Calculated properties

Within transition-state theory on RPBE//r2SCAN+rVV10, the reaction SiH2Cl2(g) → SiHCl2* + H* (dissociative adsorption) at two neighbouring atoms of a step's edge (bare Si and bare Si) on otherwise hydrogen-covered silicon (001)-(2×1) surface with SB steps in the nonrebonded configuration (4.73 nm² surface cell) (remark: r2SCAN+rVV10 missed its lab check on barriers; a spin crossing wasn't calculated) is found to have a decadic logarithm of the rate per available site in 1/s, from the gas phase over the barrier, at 1 Torr and 400 °C of -3.3, a decadic logarithm of the rate per available site in 1/s, from the gas phase over the barrier, at 1 Torr and 600 °C of -2.2, a decadic logarithm of the rate per available site in 1/s, from the gas phase over the barrier, at 1 Torr and 800 °C of -1.4 and a decadic logarithm of the rate per available site in 1/s, from the gas phase over the barrier, at 1 Torr and 1000 °C of -0.9.
The ligand transfer F* + Zn(CH3)2 → CH3* + ZnF(CH3), which hands CH3 to a top Si atom (originally bonded to 3 O and 1 F) on α-cristobalite SiO2(101) with 4.9 F atoms per nm² (1.63 nm² surface cell) was studied in transition-state theory on rev-vdW-DF2//r2SCAN+rVV10 (remark: r2SCAN+rVV10 missed its lab check on barriers), where its log10 of the rate in s⁻¹ at which a free site reacts over the barrier with the gas at 1 Torr, 150 °C equals -12.0, its log10 of the rate in s⁻¹ at which a free site reacts over the barrier with the gas at 1 Torr, 250 °C equals -9.5, its log10 of the rate in s⁻¹ at which a free site reacts over the barrier with the gas at 1 Torr, 350 °C equals -7.8, its log10 of the rate coefficient in s⁻¹ for crossing the activation barrier from the adsorbed state, 150 °C equals -3.7, its log10 of the rate coefficient in s⁻¹ for crossing the activation barrier from the adsorbed state, 250 °C equals -0.8 and its log10 of the rate coefficient in s⁻¹ for crossing the activation barrier from the adsorbed state, 350 °C equals 1.2.